First-principles data

Within B2GP-PLYP-D3(BJ)//ωB97X-D3(BJ), the removal of one hydrogen atom from an isolated TaH4 molecule to leave TaH3 (remark: not checked against measurements) is found to have a bond dissociation energy at 0 K of 2.97 eV.
A surface N atom (bonded to 2 H and Al, and to Hf of the adsorbate; 0.1 Å above the adsorbate-free surface's top heavy atom) beside the adsorbed product of the step N-H* + HfCl4 → N-HfCl3* + HCl on AlN(10-10) with 1 ML of NH2 on Al and 1 ML of H on N (1 ML = one per top-layer atom of that element) (adsorbate coverage of 1.08 per nm²) was studied in r²SCAN+rVV10 (remark: the product may have lower forms), where its bond length N-H equals 1.02 Å, its bond length N-Al equals 1.90 Å and its bond length N-Hf (to the adsorbate) equals 2.33 Å.
Tetrakis(dimethylamido)hafnium adsorbed on a full inhibitor layer of acetylacetone (enol) (bound by Hacac + OH* → C5H7O2* + H2O; 2.0 per nm²) on amorphous TiO2 surface with an OH density of 4.1 nm⁻² (10 Pa gas pressure, 1.46 nm² cell) was studied in transition-state theory on r²SCAN+rVV10 (remark: not checked against measurements; one patch of a glass that a learned potential made; with estimated vibrations), where its log10 of the equilibrium fractional coverage by the intact molecule, ignoring reactions (250 °C) equals -8.4.
Within B2GP-PLYP-D3(BJ)//ωB97X-D3(BJ), the gas-phase dissociation ZnH(OMe) → ZnH + OCH3 (remark: not checked against measurements) is found to have a bond dissociation energy at 0 K of 3.73 eV.
Ru at the Mo(110)/α-Al2O3(0001) coincidence interface with Al-terminated α-Al2O3 (interfacial solute density of one atom per 0.77 nm², 11:4 surface cells in coincidence at 7.1°, Al2O3 side strained by 2.4% and -3.9%) was studied in GGA-PBEsol (remark: the same calculation in r2SCAN missed its lab check; an idealized interface, with no sites tried inside the Al2O3; the cell's two interfaces act on each other across the thin layer), where its Rice-Wang change in the work of separation per solute atom (negative if embrittling) (solute on the Mo fracture surface) equals -0.22 eV.
Within r²SCAN+rVV10//rev-vdW-DF2, the dissociation of adsorbed CH3C(C)CH2 into adsorbed CH3C(C)CH and H on the Al/Co-terminated CoAl(110) surface (remark: not checked against measurements; the slab's lower magnetic state isn't used) is found to have a reaction energy (each species adsorbed separately) of -0.06 eV.
Within RPBE//rev-vdW-DF2, the dissociation of adsorbed CH3N(CH)CH2CH2N(CH3)CH3 into adsorbed CH3N(C)CH2CH2N(CH3)CH3 and H on the Al/Ni-terminated NiAl(110) surface (remark: not checked against measurements) is found to have a reaction energy (each species adsorbed separately) of -0.25 eV.
Mo→Al substitution (Mo in place of Al) at the Σ3 (111)[1-10] symmetric tilt GB in CsCl-structure RuAl (A = 0.62 nm² per solute) was studied in GGA-PBEsol (remark: not checked against measurements; the fracture surfaces are metastable), where its Rice-Wang change in the work of separation per solute atom (negative if embrittling) (solute at its most stable site on either fracture surface) equals -0.74 eV.
Se on O's site in monoclinic HfO2 (P21/c) (on the O site with 3 Hf neighbours at a mean 2.08 Å, net spin 0 μB at charge +4 and 1 μB at charge +3, in a metastable form at charge +4) was studied in r²SCAN (remark: it has rearranged away from the named sites; one charge is never the lowest (negative U); the host also self-traps holes; such energies were too low in their lab check), where its vertical photoionization energy (hole release from charge +4) equals 2.72 eV.
a single Mo adatom at a close-packed step, with W in every second site of its edge, of Mo(110) was studied in RPBE (remark: the same calculation in r2SCAN+rVV10 missed its lab check on metal adatoms; the added element's arrangement is assumed), where its adsorption energy at the step's foot, from the free atom (negative if bound) equals -5.254 eV.
Within r²SCAN, Al (Fm-3m, cubic) (under uniaxial strain perpendicular to (100), in-plane lattice parameters fixed) is found to have a volume change (at 1.2% tensile strain) of 1.2 %, a volume change (at 3% tensile strain) of 3.0 %, a volume change (at 6% tensile strain) of 6.0 %, a volume change (at 9% tensile strain) of 9.0 %, a volume change (at 12% tensile strain) of 12.0 % and a volume change (at 15% tensile strain) of 15.0 %.
Within rev-vdW-DF2, SiCl2I2 adsorbed on Si-terminated NbSi2(10-12) (remark: this method missed its lab check on binding energies) is found to have a harmonic free energy of adsorption at 10 Pa (200 °C) of 0.65 eV, a harmonic free energy of adsorption at 10 Pa (300 °C) of 0.91 eV and a harmonic free energy of adsorption at 10 Pa (400 °C) of 1.17 eV.
Al(hfac) adsorbed on Rh(211) (hfac: hexafluoroacetylacetonate) was studied in optB88-vdW//rev-vdW-DF2 (remark: the same calculation in rev-vdW-DF2 missed its lab check), where its formation energy (against Al(s), H2O(g), CH4(g), HF(g) and H2(g)) equals 4.40 eV.
One Kr atom in hydrogenated amorphous silicon carbide (SiC:H) with 42% H (modelled as Si40C44H60) was studied in PBE0-D3(BJ) on r²SCAN+rVV10 geometries (remark: not checked against measurements; the glass is a bond-switching model), where its barrier to permeation (highest point of the easiest path through the glass, relative to the free gas, median over 5 cells) equals 2.60 eV and its barrier to diffusion (highest point of the easiest path through the glass, relative to the lowest site, median over 5 cells) equals 2.27 eV.
Within PBEsol (partly with r²SCAN force constants) + T-matrix and Boltzmann transport, a substitutional Pd impurity in α-Ge (uncharged defects, concentration 1×10^20 cm^-3) (remark: the same calculation in r2SCAN missed its lab check; the change in the bonds probably reaches beyond the atoms calculated; rough, as its electronic state depends on the k-points; the host's gap nearly or wholly closes in this functional; rough, as an atom is too loosely held to be harmonic; the force constants are rough) is found to have a lattice thermal conductivity at 300 K (free paths limited by boundaries to 20 nm) of 5.30 W/(m K), a lattice thermal conductivity at 300 K (free paths limited by boundaries to 100 nm) of 9.09 W/(m K) and a lattice thermal conductivity at 300 K (free paths limited by boundaries to 1000 nm) of 12.2 W/(m K).
Within r²SCAN+rVV10, wurtzite GaN with Be on 4.17% of the cation sites and Sn on 4.17% of the cation sites (stress-free, one quasi-random Ga44Be2Sn2N48 cell) (remark: not checked against measurements) is found to have an electromechanical coupling kt² of 1.6 %.